Computed values

the study of adsorption in HSE06 (starting from r2SCAN+rVV10's structures) run on GeSb2Se4 in R-3m, (0001) surface, slab: large finished: E_ads of CO (HSE06) = 0.01 eV
DFT (r2SCAN) run on Ga16Ag15NaSe24S8 in P1, (011) surface plane (remark: perhaps lowered by a distortion) finished: E_surf = 0.51 J/m^2
DFT (r2SCAN) run on LaCaGe3 in Cmcm finished: ΔH_f = -0.62 eV atom⁻¹
the study of doping limits (r2SCAN+rVV10, against HSE06's band edges) run on InNaO2 in R-3m finished: n-type doping limit (E_CBM − E_F) = -0.70 eV, p-type dopability limit above the valence band edge = 0.76 eV
DFT (r2SCAN) run on Hf5Ge2Si2 in Cmce, (100) surface plane finished: r2SCAN E_ads(H2O, molecular) = -1.15 eV
r2SCAN+U+rVV10 run on Ca2Mn(PO4)2·2H2O in P-1 finished: incompressibility = 90 GPa
band alignment in G0W0 (on r2SCAN's bands) run on TiLi2SiO5 in P4/nmm, (001) surface plane finished: E_vac − E_VBM at the G0W0 level = 7.09 eV, G0W0 electron affinity of the most stable surface = 0.64 eV
r2SCAN+rVV10 run on InAuZr in P-62m finished: ΔH_f = -0.52 eV atom⁻¹
r2SCAN+U (on a learned potential's structures, which DFT didn't relax again where its forces were small, with any size correction from that potential's own relaxations) run on Ti2NiO5 in Cmcm (remark: here with no correction for the supercell's size) finished: 3D O vacancy migration barrier = 1.19 eV
TDDFT on the F centre (PBE0, in an embedded cluster) run on LiRbSe in P4/nmm finished: average TD-DFT excitation energy of the F-center absorption band = 2.39 eV, lowest F-center absorption energy (TDDFT) = 2.251 eV, F-center band splitting (TDDFT) = 0.21 eV
DFT (r2SCAN) run on AuSi in Cmcm, (110) surface plane finished: work function Φ = 4.33 eV
DFT (r2SCAN) run on CuMg2 in Fddd (remark: −1.92 eV and −1.51 eV on other faces) finished: *OH adsorption energy ΔE from r2SCAN = -1.91 eV
DFT (r2SCAN) run on Ga4CdSb4S in R3m finished: ΔH_f = -0.34 eV atom⁻¹
DFT (r2SCAN) run on AsPO5 in P2_12_12_1, (001) surface plane finished: E_surf = 0.82 J/m^2
r2SCAN+rVV10 run on Tb2CaSe4 in Pnma (remark: 4f levels left out) finished: calculated band gap E_g = 1.45 eV
the study of a defect (r2SCAN+rVV10, against HSE06's band edges) run on SnGa4Sb2Se in I-42m, P_Sb center finished: defect formation enthalpy at mid-gap E_F under the growth conditions most favourable to the defect = 0.29 eV
r2SCAN+rVV10 run on Ag2ZnSnSe2S2 in P1 finished: net magnetic moment μ = 0.00 μB per atom
DFT (r2SCAN) run on PdZnCuO4 in Imma, V_O (q = 0) center finished: net magnetic moment of the vacancy supercell relative to the pristine supercell = 0.00 Bohr magnetons
DFT (r2SCAN) run on Y2AuSn in Amm2, (001) surface finished: E_surf = 0.89 J/m^2
r2SCAN+rVV10 run on Rb2PtC4N4 in Imma finished: net magnetic moment μ = 0.00 μB per atom
r2SCAN, averaged at 300 K, over all directions run on SnMgBi2O6 in R3 finished: average hole effective mass = 3.27 mₑ
DFT (r2SCAN) run on AgHf44B90 in Cmmm finished: theoretical density = 11.10 g/cm3, energy relative to the most stable decomposition products = 21 meV/atom, E_coh = 7.25 eV atom⁻¹, total DOS at the Fermi energy = 0.07 per eV per atom
DFT (r2SCAN) run on TaV3C in Pnma, interstitial Cl finished: change in the cell's net magnetic moment due to a single chlorine interstitial = 0.00 Bohr magnetons
DFT (r2SCAN) run on MnMgLa2O6 in R-3 finished: theoretical density = 6.46 g/cm3, energy relative to the most stable decomposition products = -74 meV/atom, E_coh = 6.18 eV atom⁻¹